First-principles data

Formula & Functional & Remark & Thermochemical threshold energy at 0 K [eV] \\
\hline
gas-phase ion-pair dissociation e⁻ + SiFClBr$_{2}$ → SiFClBr⁺ + Br⁻ + e⁻ & r2SCAN-D4//ωB97X-D3(BJ) & not checked against measurements & 8.71 \\